V<sub>2</sub>ReMoS<sub>8</sub> (No. 25), neutral sulfur vacancy (Vac<sub>S</sub>) (next to 2 Mo and 1 V), 24-atom cell | DFT-r2SCAN | N(E) within ~0.4 eV of E<sub>F</sub> 0.234 states/eV per atom | spin polarization near the Fermi level -14.50 % | total spin magnetic moment of the cell 1.39 μ_B | maximum local spin moment 0.773 μ_B
Sn<sub>2</sub>PtS<sub>6</sub> (No. 148), sheet, 2 layers | r2SCAN+D3(BJ) | ionization potential (IP) 6.83 eV
CeRh<sub>2</sub>Ge<sub>2</sub> (No. 139) | DFT-HSE06 (remark: doubtful) | spin polarization near the Fermi level -1.73 % | maximum local spin moment 0.954 μ_B; vs experiment: ordered moment 2.15 μB (for Ce)
Sc<sub>3</sub>AlO<sub>6</sub> (No. 12), titanium-for-scandium substitution (Ti<sub>Sc</sub>) (5-fold site), 1 in 12 | DFT-HSE06 | calculated widest DOS gap near the Fermi level E<sub>F</sub> 3.005 eV | calculated ε(lowest unoccupied) − ε(highest occupied) 3.005 eV | total spin magnetic moment of the cell 1 μ_B | maximum local spin moment 0.722 μ_B
Cd<sub>3</sub>Hg<sub>2</sub>S<sub>3</sub>Se<sub>2</sub> (No. 5) | Stillinger-Weber (force field) | arithmetic mean of the Voigt and Reuss shear moduli 30.26 GPa | modulus of elasticity (Hill average) 77.66 GPa | Poisson's ratio (Voigt–Reuss–Hill average) 0.283 | polycrystalline longitudinal sound velocity 3.977 km/s | speed of sound (shear waves, polycrystal) 2.188 km/s | Debye temperature Θ<sub>D</sub> from the average sound velocity 244.8 K
SrRu<sub>2</sub>GeP (No. 107), neutral germanium self-interstitial (Ge<sub>i</sub>), 25-atom cell, from the pure elements | DFT-HSE06 (remark: doubtful: it includes the strain energy of another functional's geometry) | formation energy 3.02 eV
BeY<sub>3</sub>CrS<sub>7</sub> (No. 173), neutral sulfur self-interstitial (S<sub>i</sub>), 24-atom cell | DFT-PBEsol (remark: not the ground state) | total spin magnetic moment of the cell 6 μ_B | maximum local spin moment 2.620 μ_B
BaAgP (P63/mmc), (11-20) surface, 6.6 Å film | DFT-HSE06 | average nearest-neighbor distance ⟨d<sub>NN</sub>⟩ 2.729 Å | separation of the film's two opposite outermost atomic planes 4.592 Å | shortest nearest-neighbor distance 2.460 Å
ThNiPb (No. 216), (110) face, 9.3 Å film | r2SCAN+rVV10 | calculated minimum direct band gap 0.254 eV
MgZrSn, (001) film, about 8 Å thick (on the ordered crystal's own axes) | HISS | calculated bandgap energy 0.00 eV
YSc<sub>3</sub>Cu<sub>4</sub> (No. 123), titanium-for-scandium substitution (Ti<sub>Sc</sub>) (site 1 of 3), 1 in 12 | DFT-r2SCAN | N(E) within ~0.4 eV of E<sub>F</sub> 0.731 states/eV per atom
BaSrCa2Zr2Ti2O12 (R3m) | DFT-HSE06 (remark: doubtful: it includes the strain energy of another functional's geometry) | BaSr<sub>3</sub>Zr<sub>2</sub>Ti<sub>2</sub>O<sub>12</sub>–BaCa<sub>3</sub>Zr<sub>2</sub>Ti<sub>2</sub>O<sub>12</sub> mixing energy (R3m endmembers as reference) 2.779 meV atom⁻¹
Ta<sub>2</sub>W<sub>3</sub>Mo<sub>2</sub> (No. 12), neutral tantalum antisite on the tungsten site (Ta<sub>W</sub>) (14-fold site), 28-atom cell, from the pure elements | DFT (LDA) (remark: doubtful: it includes the strain energy of another functional's geometry) | formation energy -0.28 eV
MgHfAs<sub>2</sub> (No. 166) | DFT-PBEsol | N(E) within ~0.2 eV of E<sub>F</sub> 0.196 states/eV per atom | mean magnitude of the group velocity on the Fermi surface 6.277 10⁵ m/s
Ga2Al2Sb3P (Pm) | PBEsol+D3(BJ) (remark: doubtful: it includes the strain energy of another functional's geometry) | GaAlSb<sub>2</sub>–GaAlP<sub>2</sub> mixing energy (R3m endmembers as reference) 36.01 meV atom⁻¹
Rb<sub>2</sub>NaMnO<sub>4</sub> (No. 11), (010) face, 8.9 Å film | HSEsol | calculated bandgap energy 3.11 eV